First-principles data

C2H9N4NaO3S [P-1] by r2SCAN+rVV10 => elastic modulus c44 16.8 GPa, elastic modulus c55 4.8 GPa, elastic modulus c66 7.2 GPa, elastic modulus c14 -0.7 GPa, elastic modulus c15 0.0 GPa, elastic modulus c16 4.3 GPa
C13H16N2O3 [P-1] by r2SCAN+rVV10 => elastic modulus c24 5.1 GPa, elastic modulus c25 -7.3 GPa, elastic modulus c26 -3.7 GPa, elastic modulus c34 4.7 GPa, elastic modulus c35 -3.5 GPa, elastic modulus c36 -4.0 GPa
low-temperature monoclinic BaBiO3 [P2_1/c] by r2SCAN shifted to the HSE06 gap => computed E_onset − Eg 1.09 eV, lowest photon energy with direct absorption coefficient α_dir ≥ 10 μm⁻¹ 1.81 eV, α_dir(589 nm) 56 per μm, maximum theoretical PV efficiency for a 0.5-micrometer-thick absorber (direct absorption only) 7.3 %
CdO24P6Sn4 [R-3] by DFT (r2SCAN) => Vzz at the Cd nucleus -9.41 ×10²¹ V/m², Cd quadrupolar asymmetry parameter ηQ 0.00, Vzz at the P nucleus -1.33 ×10²¹ V/m², P quadrupolar asymmetry parameter ηQ 0.88